Simulation summary

At the rVV10 level, SnBiTe3 [R-3] shows an energy of formation of -0.2 eV/atom.
According to LDA, Nb4Pt [C2/m] has a density of states within about 0.2 eV of the Fermi level of 0.833 states/eV per atom.